DFT results

Fe4Sb12Th [Im-3], temperature: 300 | r2SCAN | Γ_4ph/Γ_total of heat-carrying phonons at 300 K (r2SCAN, BTE) 7.0 %
Ru2TaIn [Fm-3m], temperature: 300 | r²SCAN+rVV10 | Γ_4ph/Γ_total of heat-carrying phonons at 300 K (r2SCAN, BTE) 5.5 % | Λ_50 at 300 K (phonon BTE, r2SCAN) 47.0 nm | increase in lattice thermal conductivity on isotopic purification at 300 K (dispersion-corrected r2SCAN) 8.0 %
CuO5Si2 [Pnnm], temperature: 300 | r2SCAN | Γ_4ph/Γ_total of heat-carrying phonons at 300 K (r2SCAN, BTE) 21.2 % | Λ_50 at 300 K (phonon BTE, r2SCAN) 9.1 nm
Tl2PdSe2 [Pbam], temperature: 300 | r2SCAN | Γ_4ph/Γ_total of heat-carrying phonons at 300 K (r2SCAN, BTE) 25.4 % | Λ_50 at 300 K (phonon BTE, r2SCAN) 2.2 nm
MgCd2V2O8 [P21/c], temperature: 300 | r2SCAN | Γ_4ph/Γ_total of heat-carrying phonons at 300 K (r2SCAN, BTE) 24.4 % | Λ_50 at 300 K (phonon BTE, r2SCAN) 1.5 nm
CoGeMnNaO6 [P312], temperature: 300 | r2SCAN | Γ_4ph/Γ_total of heat-carrying phonons at 300 K (r2SCAN, BTE) 15.7 % | Λ_50 at 300 K (phonon BTE, r2SCAN) 31.1 nm
Mn2Mo3O8 [P63mc], temperature: 300 | r2SCAN | Γ_4ph/Γ_total of heat-carrying phonons at 300 K (r2SCAN, BTE) 2.8 % | Λ_50 at 300 K (phonon BTE, r2SCAN) 70.6 nm
InGe2As [Pmm2], temperature: 300 | r²SCAN+rVV10 | Γ_4ph/Γ_total of heat-carrying phonons at 300 K (r2SCAN, BTE) 11.7 % | Λ_50 at 300 K (phonon BTE, r2SCAN) 226.7 nm | increase in lattice thermal conductivity on isotopic purification at 300 K (dispersion-corrected r2SCAN) 2.3 %
C16GeSi15 [I-43m], temperature: 300 | r2SCAN | Γ_4ph/Γ_total of heat-carrying phonons at 300 K (r2SCAN, BTE) 1.1 %
LuBeCrO4 [Pnma], temperature: 300 | r2SCAN | Γ_4ph/Γ_total of heat-carrying phonons at 300 K (r2SCAN, BTE) 2.7 % | Λ_50 at 300 K (phonon BTE, r2SCAN) 124.2 nm
LaMnBiO [P4/nmm], temperature: 300 | r2SCAN | Γ_4ph/Γ_total of heat-carrying phonons at 300 K (r2SCAN, BTE) 7.0 % | Λ_50 at 300 K (phonon BTE, r2SCAN) 30.5 nm
PtHf11S24 [P-31m], temperature: 300 | r²SCAN+rVV10 | Γ_4ph/Γ_total of heat-carrying phonons at 300 K (r2SCAN, BTE) 5.5 % | Λ_50 at 300 K (phonon BTE, r2SCAN) 134.0 nm
Al3Ga3Os5Ru4Si9 [P-1], temperature: 300 | r2SCAN | Γ_4ph/Γ_total of heat-carrying phonons at 300 K (r2SCAN, BTE) 6.0 % | Λ_50 at 300 K (phonon BTE, r2SCAN) 64.2 nm
O3SrTe [C2/m], temperature: 300, grain: 20 | r2SCAN | Γ_4ph/Γ_total of heat-carrying phonons at 300 K (r2SCAN, BTE) 15.0 % | Λ_50 at 300 K (phonon BTE, r2SCAN) 25.3 nm
AgLuTe4V2 [P21/m], temperature: 300 | r2SCAN | Γ_4ph/Γ_total of heat-carrying phonons at 300 K (r2SCAN, BTE) 12.6 % | Λ_50 at 300 K (phonon BTE, r2SCAN) 24.7 nm
O17SbTaZr6 [Ima2], temperature: 300 | r2SCAN | Γ_4ph/Γ_total of heat-carrying phonons at 300 K (r2SCAN, BTE) 5.5 % | Λ_50 at 300 K (phonon BTE, r2SCAN) 24.7 nm
CdO3Si [P21/c], temperature: 300 | r2SCAN | Γ_4ph/Γ_total of heat-carrying phonons at 300 K (r2SCAN, BTE) 13.0 % | Λ_50 at 300 K (phonon BTE, r2SCAN) 19.0 nm
Ge9N10O3 [P63/m], temperature: 300 | r2SCAN | Γ_4ph/Γ_total of heat-carrying phonons at 300 K (r2SCAN, BTE) 6.4 % | Λ_50 at 300 K (phonon BTE, r2SCAN) 66.3 nm
O5VY2 [Pnma], temperature: 300 | r2SCAN | Γ_4ph/Γ_total of heat-carrying phonons at 300 K (r2SCAN, BTE) 3.2 % | Λ_50 at 300 K (phonon BTE, r2SCAN) 64.5 nm
GdO6SbSi [P312], temperature: 300 | r2SCAN | Γ_4ph/Γ_total of heat-carrying phonons at 300 K (r2SCAN, BTE) 3.6 % | Λ_50 at 300 K (phonon BTE, r2SCAN) 39.3 nm
GeMnO4 [Pmn21], temperature: 300, grain: 20 | r2SCAN | Γ_4ph/Γ_total of heat-carrying phonons at 300 K (r2SCAN, BTE) 2.8 % | Λ_50 at 300 K (phonon BTE, r2SCAN) 83.7 nm
Mn9Nd7O28 [Pm], temperature: 300 | r2SCAN | Γ_4ph/Γ_total of heat-carrying phonons at 300 K (r2SCAN, BTE) 5.6 % | Λ_50 at 300 K (phonon BTE, r2SCAN) 58.1 nm
full-Heusler Ru2SnZr, temperature: 300 | r2SCAN | Γ_4ph/Γ_total of heat-carrying phonons at 300 K (r2SCAN, BTE) 8.7 % | Λ_50 at 300 K (phonon BTE, r2SCAN) 36.6 nm | κ_L(isotopically pure)/κ_L(natural) − 1 (r2SCAN, 300 K) 37.9 %
InRu2V [Fm-3m], temperature: 300 | r²SCAN+rVV10 | Γ_4ph/Γ_total of heat-carrying phonons at 300 K (r2SCAN, BTE) 4.0 % | Λ_50 at 300 K (phonon BTE, r2SCAN) 32.7 nm | increase in lattice thermal conductivity on isotopic purification at 300 K (dispersion-corrected r2SCAN) 3.6 %
AgBi9Mg4Sr9 [Pmc21], temperature: 300 | r²SCAN+rVV10 | Γ_4ph/Γ_total of heat-carrying phonons at 300 K (r2SCAN, BTE) 10.8 % | Λ_50 at 300 K (phonon BTE, r2SCAN) 20.1 nm
CaFLiO4Ta2 [P-6c2], temperature: 300 | r2SCAN | Γ_4ph/Γ_total of heat-carrying phonons at 300 K (r2SCAN, BTE) 32.0 % | Λ_50 at 300 K (phonon BTE, r2SCAN) 13.6 nm
Br2NiPtSe2 [P-3m1], temperature: 300 | r²SCAN+rVV10 | Γ_4ph/Γ_total of heat-carrying phonons at 300 K (r2SCAN, BTE) 8.1 % | Λ_50 at 300 K (phonon BTE, r2SCAN) 65.7 nm
B3CuS3Se [C2/m], temperature: 300 | r2SCAN | Γ_4ph/Γ_total of heat-carrying phonons at 300 K (r2SCAN, BTE) 10.8 % | Λ_50 at 300 K (phonon BTE, r2SCAN) 41.7 nm
Ag3Ge2Si3P6 [I-43m], temperature: 300 | r2SCAN | Γ_4ph/Γ_total of heat-carrying phonons at 300 K (r2SCAN, BTE) 17.2 %
PbPdTi [P-4m2], temperature: 300 | r2SCAN | Γ_4ph/Γ_total of heat-carrying phonons at 300 K (r2SCAN, BTE) 14.4 % | Λ_50 at 300 K (phonon BTE, r2SCAN) 57.4 nm
Ba5Co2N4 [P4/ncc], temperature: 300 | r2SCAN | Γ_4ph/Γ_total of heat-carrying phonons at 300 K (r2SCAN, BTE) 10.5 % | Λ_50 at 300 K (phonon BTE, r2SCAN) 27.5 nm
IrNbO6Rb [Cm], temperature: 300 | r2SCAN | Γ_4ph/Γ_total of heat-carrying phonons at 300 K (r2SCAN, BTE) 14.6 % | Λ_50 at 300 K (phonon BTE, r2SCAN) 3.8 nm